Calculated properties

## β-Ga2O3:Ta (C2/m) with [Ta] = 1.6×10²¹ cm⁻³ (4.17% of the Ga sites), ordered neutral dopants, site CN = 6 (O neighbors), undoped-host lattice (r2SCAN), site sym. m, w/o SOC
HSE06 on r2SCAN geometries results
remark: this method missed its lab check
calculated Δ(EC − EV) of the pristine host with the same density n of jellium-compensated electrons: -0.168 eV
optical bandgap increase of the undoped host with as many excess electrons in a homogeneous neutralizing background: 1.290 eV
electron effective mass from the plasma frequency (undoped host in jellium, same n): 0.450 mₑ
unscreened plasma energy ħω_p of the undoped host at the same electron density in jellium: 2.20 eV

## GaAlAs2 (space group P-4m2) with 12.5% of the Ga atoms replaced by Si (1.4×10²¹ cm⁻³), periodically doped ordered alloy, neutral impurities, r2SCAN cell parameters from before doping, excluding SOC
DFT (r2SCAN) results
remark: the same calculation in HSE06 missed its lab check
calculated Δ(EC − EV) of the pristine host with the same density n of jellium-compensated electrons: -0.006 eV

## γ-InSe (R3m) doped with P on 6.25% of the Se sites (1.1×10²¹ cm⁻³), bulk layered host, neutral dopants in periodic supercell geometry at the site neighboring 3 In (bottom half of the layer in z), lattice held at undoped r2SCAN+rVV10 values, site sym. 3m, w/o SOC
LAK on r2SCAN+rVV10 geometries results
remark: the same calculation in HSE06 missed its lab check; another form is close in energy, and other methods may prefer it
calculated change in Eg on adding as many holes to the undoped host in jellium: 0.022 eV
optical bandgap increase of the undoped host with as many holes in a homogeneous neutralizing background: 0.899 eV
hole optical effective mass (undoped host, same hole concentration, jellium background): 0.680 mₑ
bare plasma energy of the undoped host with the same number of holes in jellium: 1.47 eV

## InGaZnO4 in the R3m structure with 11.1% Sc occupancy of the Zn positions (dopant density 1.4×10²¹ cm⁻³), crystal with separate Ga and Zn layers, neutral dopants in a periodic supercell, undoped r2SCAN lattice parameters, without SOC
HSE06 on r2SCAN geometries results
remark: this method missed its lab check
calculated Δ(EC − EV) of the pristine host with the same density n of jellium-compensated electrons: -0.130 eV
optical bandgap increase of the undoped host with as many excess electrons in a homogeneous neutralizing background: 1.257 eV
electron effective mass from the plasma frequency (undoped host in jellium, same n): 0.443 mₑ
unscreened plasma energy ħω_p of the undoped host at the same electron density in jellium: 2.06 eV

## Br-substituted ZnSe (F-43m, Se-site dopant fraction 6.25%, dopant concentration 1.4×10²¹ cm⁻³), periodic charge-neutral doping, pristine r2SCAN lattice constants, SOC not included
HSE06 on r2SCAN geometries results
remark: this method missed its lab check
calculated Δ(EC − EV) of the pristine host with the same density n of jellium-compensated electrons: -0.135 eV

## In2O3 (Ia-3) doped with titanium to 4.8×10²⁰ cm⁻³ (1.56% of the indium sites), neutral dopant in a periodic supercell, site coordinated by 6 O, undoped r2SCAN lattice parameters, site symmetry 2, without SOC
TASK on r2SCAN geometries results
remark: the same calculation in HSE06 missed its lab check; another form is close in energy, and other methods may prefer it
calculated Δ(EC − EV) of the pristine host with the same density n of jellium-compensated electrons: -0.025 eV
optical bandgap increase of the undoped host with as many excess electrons in a homogeneous neutralizing background: 0.746 eV
electron effective mass from the plasma frequency (undoped host in jellium, same n): 0.344 mₑ
unscreened plasma energy ħω_p of the undoped host at the same electron density in jellium: 1.38 eV

## nitrogen-doped 2H-WS2 (P63/mmc) at a doping level of 3.7×10²⁰ atoms/cm³ (1% S-site substitution), non-SOC calculation, bulk layered phase, ordered array of charge-neutral dopants, undoped lattice constants from r2SCAN+rVV10
r2SCAN on r2SCAN+rVV10 geometries results
remark: the same calculation in HSE06 missed its lab check
calculated change in Eg on adding as many holes to the undoped host in jellium: 0.005 eV
hole optical effective mass (undoped host, same hole concentration, jellium background): 0.713 mₑ
bare plasma energy of the undoped host with the same number of holes in jellium: 0.843 eV

## InAlP2 (P-4m2) with Zn on 3.12% of the Al sites (3.4×10²⁰ cm⁻³), ordered alloy, periodic array of neutral dopants, at the undoped r2SCAN lattice, no spin-orbit coupling
DFT (r2SCAN) results
remark: the same calculation in HSE06 missed its lab check
calculated change in Eg on adding as many holes to the undoped host in jellium: 0.014 eV
hole optical effective mass (undoped host, same hole concentration, jellium background): 0.590 mₑ
bare plasma energy of the undoped host with the same number of holes in jellium: 0.892 eV

## magnesium-doped AlAs (F-43m) with a dopant concentration of 3.4×10²⁰ atoms/cm³ (1.56% of the aluminum replaced), periodic charge-neutral doping, pristine r2SCAN lattice constants, SOC not included
DFT (r2SCAN) results
remark: the same calculation in HSE06 missed its lab check
calculated change in Eg on adding as many holes to the undoped host in jellium: 0.012 eV
hole optical effective mass (undoped host, same hole concentration, jellium background): 0.540 mₑ
bare plasma energy of the undoped host with the same number of holes in jellium: 0.934 eV

## MgZnO2 (Pmc21) with Cl on 6.25% of the O sites (2.6×10²¹ cm⁻³), ordered alloy, periodic array of neutral dopants, site beside 2 Mg and 2 Zn, at the undoped r2SCAN lattice, site symmetry m, no spin-orbit coupling
HSE06 on r2SCAN geometries results
remark: this method missed its lab check; another form is close in energy, and other methods may prefer it
calculated Δ(EC − EV) of the pristine host with the same density n of jellium-compensated electrons: -0.304 eV
optical bandgap increase of the undoped host with as many excess electrons in a homogeneous neutralizing background: 1.417 eV
electron effective mass from the plasma frequency (undoped host in jellium, same n): 0.547 mₑ
unscreened plasma energy ħω_p of the undoped host at the same electron density in jellium: 2.58 eV

## sodium-doped ZnSe (F-43m) with a dopant concentration of 3.4×10²⁰ atoms/cm³ (1.56% of the zinc replaced), periodic charge-neutral doping, pristine r2SCAN lattice constants, SOC not included
DFT (r2SCAN) results
remark: the same calculation in HSE06 missed its lab check
calculated change in Eg on adding as many holes to the undoped host in jellium: 0.009 eV
optical bandgap increase of the undoped host with as many holes in a homogeneous neutralizing background: 0.195 eV
hole optical effective mass (undoped host, same hole concentration, jellium background): 0.682 mₑ
bare plasma energy of the undoped host with the same number of holes in jellium: 0.833 eV

## Se-substituted cubic BN (F-43m) ([Se] = 5.3×10²¹ cm⁻³, 6.25% of N sites), periodic charge-neutral doping, pristine r2SCAN lattice constants, SOC not included
HSE06 on r2SCAN geometries results
remark: this method missed its lab check
calculated Δ(EC − EV) of the pristine host with the same density n of jellium-compensated electrons: -0.188 eV
electron effective mass from the plasma frequency (undoped host in jellium, same n): 0.452 mₑ
unscreened plasma energy ħω_p of the undoped host at the same electron density in jellium: 4.03 eV

## InAlP2 (P-4m2) with Cd on 12.5% of the Al sites (1.4×10²¹ cm⁻³), ordered alloy, periodic array of neutral dopants, at the undoped r2SCAN lattice, no spin-orbit coupling
LAK on r2SCAN geometries results
remark: the same calculation in HSE06 missed its lab check
calculated change in Eg on adding as many holes to the undoped host in jellium: 0.048 eV
hole optical effective mass (undoped host, same hole concentration, jellium background): 0.740 mₑ
bare plasma energy of the undoped host with the same number of holes in jellium: 1.59 eV

## Si-substituted GaP (F-43m, P-site dopant fraction 6.25%, dopant concentration 1.5×10²¹ cm⁻³), periodic charge-neutral doping, pristine r2SCAN lattice constants, SOC not included
TASK on r2SCAN geometries results
remark: the same calculation in HSE06 missed its lab check
calculated change in Eg on adding as many holes to the undoped host in jellium: 0.047 eV
hole optical effective mass (undoped host, same hole concentration, jellium background): 0.465 mₑ
bare plasma energy of the undoped host with the same number of holes in jellium: 2.14 eV

## wurtzite-phase CdS (P6_3mc) with an I concentration of 5.5×10²⁰ cm⁻³ (2.78% of the S sites), periodically arranged neutral impurities, cell dimensions from r2SCAN+rVV10 for the undoped crystal, no spin-orbit interaction
DFT (r2SCAN) results
remark: the same calculation in HSE06 missed its lab check
calculated Δ(EC − EV) of the pristine host with the same density n of jellium-compensated electrons: -0.016 eV
optical bandgap increase of the undoped host with as many excess electrons in a homogeneous neutralizing background: 1.077 eV
electron effective mass from the plasma frequency (undoped host in jellium, same n): 0.375 mₑ
unscreened plasma energy ħω_p of the undoped host at the same electron density in jellium: 1.43 eV

## Cl-substituted ZnSe (F-43m, Se-site dopant fraction 6.25%, dopant concentration 1.4×10²¹ cm⁻³), periodic charge-neutral doping, pristine r2SCAN lattice constants, SOC not included
HSE06 on r2SCAN geometries results
remark: this method missed its lab check
calculated Δ(EC − EV) of the pristine host with the same density n of jellium-compensated electrons: -0.135 eV